Pd_Al at the (112)[1-10] symmetric tilt grain boundary in θ-CuAl2, one segregated atom for every 0.83 nm² of boundary by PBEsol (remark: not checked against measurements) → ΔE_seg for the lowest-energy segregation site, bulk CuAl2 substitutional reference (negative = attractive) -0.81 eV